[HSE06 hybrid DFT] m-hafnium dioxide, oxygen–hafnium divacancy (Va_O–Va_Hf), on the O site with 3 Hf neighbours at a mean 2.08 Å, net spin 2 μB at charge +2 and 1 μB at charge +1: mass-weighted atomic displacement between the relaxed +2 and +1 charge states = 3.18 amu^½ Å, maximum displacement of any atom between the q = +2 and q = +1 geometries = 0.19 angstrom
[binary-encounter-Bethe (BEB) theory on G0W0 levels//ωB97X-D3(BJ)] gaseous CrI3, name: chromium triiodide (remark: not checked against measurements): maximum total electron ionization cross section σ_max = 19.7 Å², electron energy at the peak of the ionisation cross section = 58 eV
[DFT (PBEsol)] Pb segregated to the coincidence interface between Mo(001) and TiN(001), one solute atom per 0.79 nm², matched at 8:9 surface cells, rotated by 45°, TiN strained by -0.7% and -0.7% (remark: the same calculation in r2SCAN missed its lab check; an idealized interface, with no sites tried inside the TiN): Rice-Wang change in work of separation per solute atom, solute on the Mo fracture surface (negative if embrittling) = -2.38 eV
[CCSD(T)//ωB97X-D3(BJ)] the gas-phase protolysis Pt(CH3)2(NH2)Cp + NH3 → Pt(CH3)(NH2)2Cp + CH4 (remark: the same calculation in ωB97M-V missed its lab check on transition metals' reaction enthalpies): molar reaction enthalpy ΔrH at T = 298 K = 30.5 kJ/mol